Calculated properties

r²SCAN+U predicts that EuFe$_{4}$Cm$_{3}$O$_{12}$ (space group Pm) has an atomic volume of 11.8 Å3/atom.
r2SCAN gives Mg6Pd10Ag (space group P-31m) an atomic volume of 15.9 Å3/atom.
r2SCAN gives Rb4YPu3O12 (space group I4/mmm) an atomic volume of 15.9 Å3/atom.
r2SCAN gives Co2Pt (space group I4/mmm) an atomic volume of 12.4 Å3/atom.
r2SCAN gives Ba$_{2}$Cu$_{4}$Zn$_{5}$ (space group C2/m) an atomic volume of 20.3 Å3/atom.
r2SCAN predicts that La$_{3}$Ir$_{2}$Ga$_{9}$ (space group Immm) has an atomic volume of 19.4 Å3/atom.
r²SCAN+rVV10 predicts that Ba6Pt2HI3 (space group C2/m) has an atomic volume of 37.0 Å3/atom.
r²SCAN+rVV10 predicts that Li3YBr6 (space group C2) has an atomic volume of 25.6 Å3/atom.